Q: What does DFT-LDA give for the (11-20) facet of SrGeTeO<sub>6</sub> [P312, No. 149] (5.1-Å-thick slab)?
A: The electron affinity is 4.07 eV.

Task: estimate the r²SCAN result for a neutral yttrium vacancy (next to 3 As and 3 Te) in Y<sub>8</sub>As<sub>3</sub>Te<sub>4</sub>Se [R-3m, No. 166] (32 atoms per supercell).
Answer: mean outward shift of the defect site's first shell of neighbours -0.009 Å and largest shift of a host atom 0.100 Å